Simulation summary

According to DFT (r2SCAN), the (110) surface of MoRh2Al (P4/mmm) (7.9 Å film) has a mean density of states in a window of roughly ±0.2 eV centred on E_F of 0.762 states/eV per atom.
At the HSE03 level, Nb on the In site (Nb_In) in cubic InPd₃ (Pm-3m) (1/8 substitution) shows a mean density of states in a window of roughly ±0.4 eV centred on E_F of 0.462 states/eV per atom.
According to r2SCAN+SOC, the (110) surface of Ta4W3Mo4 (C2/m) (4.4 Å film) has a mean density of states in a window of roughly ±0.2 eV centred on E_F of 1.023 states/eV per atom.
At the GAM level, Y on the Sc site (Y_Sc) in tetragonal In₅RhSc (P4/mmm) (1/4 substitution) shows a mean density of states in a window of roughly ±0.4 eV centred on E_F of 0.354 states/eV per atom.